{"compound": "Co2V2O7", "space_group": "P-1", "method": "r2SCAN+U", "remark": "the magnetic order is undecided", "net magnetic moment μ [μB/atom]": 0.27}
{"compound": "Al2 Ge1 Hf1", "space_group": "I4/mmm", "method": "r2SCAN meta-GGA", "net magnetic moment μ [μB/atom]": 0.00}
{"compound": "Ge1 Te1 Ti1", "space_group": "P4/nmm", "method": "r2SCAN meta-GGA", "net magnetic moment μ [μB/atom]": 0.00}
{"compound": "MgAlAsSe", "space_group": "Pmm2", "method": "HSE06 hybrid DFT", "net magnetic moment μ [μB/atom]": 0.00}
{"compound": "Hf1 O1 Ti2", "space_group": "Cmmm", "method": "r2SCAN meta-GGA", "net magnetic moment μ [μB/atom]": 0.00}
{"compound": "Pd2Te3", "space_group": "R-3c", "method": "DFT (PBEsol)", "net magnetic moment μ [μB/atom]": 0.00}
{"compound": "As7 Li1 Mg2 Si4", "space_group": "P2_1", "method": "DFT-LDA", "net magnetic moment μ [μB/atom]": 0.00}
{"compound": "Gd1 O6 Ti2 Tl1", "space_group": "Cmc2_1", "method": "r2SCAN meta-GGA", "net magnetic moment μ [μB/atom]": 0.00}
{"compound": "B1 Be2 Cu1 S4", "space_group": "Pmn2_1", "method": "r2SCAN meta-GGA", "net magnetic moment μ [μB/atom]": 0.00}
{"compound": "Lu1 Nd1 O6 Sc2", "space_group": "Pmn2_1", "method": "r2SCAN meta-GGA", "remark": "4f moments left out", "net magnetic moment μ [μB/atom]": 0.00}
{"compound": "Cd2 Ge1 Te4", "space_group": "I-4", "method": "r2SCAN+rVV10", "net magnetic moment μ [μB/atom]": 0.00}
{"compound": "Nb4 O8 Sr2 Te1 Yb1", "space_group": "P2_1/m", "method": "DFT (PBEsol)", "net magnetic moment μ [μB/atom]": 0.00}